Computed values

Q: What does DFT (r2SCAN) give for the (011) facet of Ba<sub>2</sub>RhPdIn<sub>6</sub> intermetallic [Immm, orthorhombic] (terminated by half a layer of Pd, with Ba beneath)?
A: The out-of-plane displacement of outer palladium atoms (positive away from the slab centre) is -0.76 angstrom.

Task: estimate the DFT (r2SCAN) result for the (10-10) facet of BiAlIrO<sub>6</sub> (bismuth aluminum iridium oxide) [P-31c, trigonal] (terminated by Al (out of AlIr), with half a layer of O, half a layer of O, Ir (out of AlIr) and Bi<sub>2</sub>O<sub>4</sub> beneath).
Answer: out-of-plane displacement of outer aluminum atoms (positive away from the slab centre) -0.44 angstrom

Task: estimate the DFT (r2SCAN) result for the (10-10) surface of ErPdZn [P-62m] (ending in Er over Pd).
Answer: out-of-plane displacement of outer erbium atoms (positive away from the slab centre) -0.20 angstrom

Q: What does DFT (r2SCAN) give for the (0001) surface of Rh6Sn5B2 [P-62m] (ending in half a plane of Sn2B over 3 Rh)?
A: The out-of-plane displacement of outer tin atoms (positive away from the slab centre) is -0.25 angstrom and the out-of-plane displacement of outer boron atoms (positive away from the slab centre) is -0.19 angstrom.

Task: estimate the DFT (r2SCAN) result for the (001) surface of SrRuO4 [I41/a] (ending in 2 O over SrRu).
Answer: out-of-plane displacement of outer oxygen atoms (positive away from the slab centre) -0.06 angstrom

Q: What does DFT (r2SCAN) give for the (110) facet of Mo<sub>3</sub>Pd<sub>2</sub>N (molybdenum palladium nitride) [P4<sub>1</sub>32, cubic] (terminated by 2 Mo, with 2 Pd beneath)?
A: The out-of-plane displacement of outer molybdenum atoms (positive away from the slab centre) is -0.33 angstrom.

Q: What does r2SCAN+U give for the (001) facet of NiTi<sub>2</sub>O<sub>5</sub> (nickel titanium oxide) [Cmcm, orthorhombic] (terminated by half a layer of NiO, with O beneath)?
A: The out-of-plane displacement of outer nickel atoms (positive away from the slab centre) is -0.20 angstrom and the out-of-plane displacement of outer oxygen atoms (positive away from the slab centre) is -0.14 angstrom.

Task: estimate the r2SCAN+rVV10 result for the (010) facet of HgZnTe<sub>2</sub> (mercury zinc telluride) [Pmc2<sub>1</sub>, orthorhombic] (Te-terminated, with Zn beneath).
Answer: out-of-plane displacement of outer tellurium atoms (positive away from the slab centre) 0.22 angstrom